When NbPdSi (P-62m) is calculated with r2SCAN, the density is 8.331 g/cm³, the mean distance to the nearest neighbour is 2.511 Å, the lattice constant a is 6.422 Å, the lattice constant c is 3.808 Å and the mean distance from the Nb site to its 11 nearest neighbours is 2.838 Å.